We ran ωB97M-V/SMD//B3LYP-D4 on the aqueous cleavage of the Si-Si bond of Si(SiH3)(CH3)(OH)-SiH3 (a cluster model of silicon with carbon) by F⁻ (3 further explicit waters, etchant at 1 mol/L, associative path) (remark: this method missed its lab check) and found that its in vacuo electronic energy contribution to the free energy of activation at 25 °C is -82.9 kJ mol⁻¹, its continuum solvation contribution to ΔG‡ at 25 °C is 78.6 kJ mol⁻¹, its ΔZPE‡ at 25 °C is 7.4 kJ mol⁻¹, its thermal enthalpy term in the activation free energy at 25 °C is -1.3 kJ mol⁻¹ and its contribution of the entropy of activation to ΔG‡ at 25 °C (−TΔS‡) is 56.3 kJ mol⁻¹.